Simulation summary

Formula	Space group	Method	Result
Li₂AcBSeS₃	Cm	r2SCAN meta-GGA	mean S NN distance 1.937 Å; mean Se NN distance 2.114 Å
Ba₂Se₂S	P1̄	GGA-PBEsol	mean S NN distance 2.581 Å
Cs4H4Se3S	Cm	r2SCAN meta-GGA	mean S NN distance 1.345 Å; mean Se NN distance 1.468 Å
ZrTiSe₂S₄	Pm	r2SCAN+D3(BJ)	mean S NN distance 2.205 Å; mean Se NN distance 2.451 Å